We ran DFT-PBEsol on a neutral Si-on-Ti antisite (Si$_{\mathrm{Ti}}$) in TiSi in Cmmm, no. 65 (supercell of 32 atoms) and found that its average outward breathing displacement of the defect's nearest neighbours is -0.026 Å and its maximum atomic displacement in the host lattice is 0.211 Å.